First-principles data

Sn4NbS8Se2 (P3m1) / rev-vdW-DF2 / N(E) within ~0.4 eV of E_F: 0.180 states/eV per atom